Computed values

Formula; Space group; Case; Theory; Remark; E_vac − E_CBM [eV]
monoclinic ordered Sn0.8Ge0.2Se2; C2/m; two-dimensional (2D) nanosheet, 1 layer; r2SCAN+D3(BJ)-ATM; -; 5.4
rhombohedral Ca2AsI(11-20); R-3m; 4.3 Å film; r2SCAN; -; 2.2
cubic SnSSe(110); F-43m; 9.4 Å film; HISS; -; 4.8
tetragonal Fr4OCl2(100); I4/mmm; 8.7 Å film; HSE06; -; 1.6
monoclinic ordered Hf0.5Zr0.5SSe; C2/m; two-dimensional (2D) nanosheet, 2 layers; optB88-vdW; -; 5.4
tetragonal CdGeN2(110); I-42d; 6.9 Å film; r2SCAN+D3(BJ); -; 4.5
monoclinic MnAgO4(010); P21/c; 8.3 Å film; HSE12s; -; 5.8
rhombohedral InBP2(11-20); R3m; 3.6 Å film; PBEsol; -; 4.3
monoclinic PtSn4S9Se; Cm; two-dimensional (2D) nanosheet, 1 layer; HSE06+D3(BJ); doubtful; 4.7
tetragonal AlIn2PAs2(100); I-4m2; 6.2 Å film; TPSS; -; 4.6
tetragonal ordered AgIn0.5Ga0.5Te2(100); I-42m; 15.7 Å film; HISS; -; 3.8
trigonal AuMgP(11-20); P3m1; 4.1 Å film; r2SCAN; -; 4.1
triclinic KGeTe3(001); P-1; 13.0 Å film; HSEsol+SOC; -; 3.2
AgBr; -; film, in (110) orientation,, about 14 Å thick, with Rb for the outermost Ag; revTPSS; -; 0.9
tetragonal YLa2Sb2(101); P4/mbm; 7.7 Å film; optPBE-vdW; -; 3.4
monoclinic ordered Cd0.6Hg0.4S0.6Se0.4(100); C2; 14.1 Å film; r2SCAN; -; 5.0
monoclinic BaN3Cl(010); P21/m; 6.7 Å film; PBEsol; -; 1.4
ZrS2Br2; -; point defect Cl_Br in a sheet, 25% Cl; LDA; doubtful: the result may have an error that comes from the set-up or the analysis; 4.9
hexagonal NpCl3(0001); P63/m; 6.3 Å film; PBEsol; -; 4.1
hexagonal SrHOBr(11-20); P63mc; 4.1 Å film; r2SCAN+D3(BJ); -; 1.6
beta-GaAgO2(100); -; 10.9 Å film; PBEsol; -; 5.4
Ca2PbI6; P-31m; sheet, 3 layers; rVV10; -; 3.3
monoclinic PdCsBr3(010); C2/m; 16.1 Å film; r2SCAN; -; 4.8
tetragonal MoHfO4(110); I41/amd; 3.5 Å film; r2SCAN+D3(BJ)-ATM; -; 2.8
ZrTi2GeO8; Cmm2; (100) surface, 9.7 Å film; LDA; -; 6.6
rhombohedral BeK4P2(11-20); R-3m; 5.5 Å film; HSEsol; -; 1.1
trigonal ZnCaO2(10-10); P3121; 15.7 Å film; PBEsol+D3(BJ); -; 2.2
SnAu2F8; P-1; sheet, 2 layers; HSE06+D3(BJ); -; 6.9
monoclinic CdPb5S6(100); C2/m; 10.1 Å film; HSE06; -; 4.2
orthorhombic CdRb2O2(010); Pbcn; 9.5 Å film; r2SCAN; -; 1.7
tetragonal ordered CuIn0.5Al0.5Te2(100); I-42m; 9.1 Å film; r2SCAN; -; 4.1
monoclinic AuBaSbSe3(010); P21/m; 8.1 Å film; HISS+SOC; doubtful: this k-mesh is coarse for a metal; 3.7